{"compound": "Mn₂SiTeO₇", "space_group": "No. 8", "system": "(001) in-plane biaxial strain of -1.6%", "method": "DFT (PBEsol)", "highest spin magnetic moment among all atomic sites [Bohr magnetons]": 3.638, "strain energy [meV/atom]": 3.968, "half-trace of the in-plane stress tensor (compression negative) [GPa]": -3.179}